Calculated properties

Compound  Symmetry  Method  Bulk modulus K [GPa]  expt.
Cu8GaAl2  C2/m  DFT-r2SCAN  148  -
Y8CuAg2  C2/m  DFT-r2SCAN  52  -
Er2WO6  P2/c  DFT-r2SCAN  178  -
BaBiIO6  P312  DFT-r2SCAN  72  -
Co3CrN4  I-42m  DFT-r2SCAN  168  -
Eu2Mn5Al12  R-3m  DFT-r2SCAN  81  -
Ti2Ge  Pnma  DFT-r2SCAN  130  -
Nb2NiAs  P2_1/m  DFT-r2SCAN  206  -
ScIr4Ga3  P4/mmm  DFT-r2SCAN  224  -
Y3PtGe3  C2/m  DFT-r2SCAN  97  -
MoPd5  P-62m  DFT-r2SCAN  214  -
TiPdPtZn  I-4m2  DFT-r2SCAN  192  -
NdNi2B2C  I4/mmm  DFT-r2SCAN  184  -
RbCr3S5  C2/m  DFT-r2SCAN  59  -
praseodymium(III) bromide  P6_3/m  r2SCAN+rVV10  35  -
Sc3Ag2C  Cmmm  DFT-r2SCAN  91  -
Mg3Rh2Cu  P4/mmm  DFT-r2SCAN  107  -
yavapaiite-type BaSn(PO4)2  -  DFT-r2SCAN  68  -
Ta3W  P2/m  DFT-r2SCAN  227  -
LaGaSn  P3m1  DFT-r2SCAN  61  -
mercuric telluride  Pnma  r2SCAN+rVV10  22  HgTe (phase not stated): bulk modulus = 47.6 GPa (4 K, adiabatic)
Sr10N5BrCl4  R-3m  DFT-r2SCAN  52  -
Ca4Au5Si2  P2/m  DFT-r2SCAN  62  -
MgInGaF6  P312  DFT-r2SCAN  42  -